Within r²SCAN, the Ga$_\text{Sn}$ defect in RbCrSnSe$_{4}$ (space group #6) (sublattice concentration 1/4) is found to have a net spin moment of the cell of 11 μB and a largest spin moment on one atom of 3.024 μB. Sn substituting for Al in AgAlSiS4 (space group I-4) (1 in 5) was studied in PBEsol, where its net spin moment of the cell equals 0.996 μB and its largest spin moment on one atom equals 0.186 μB.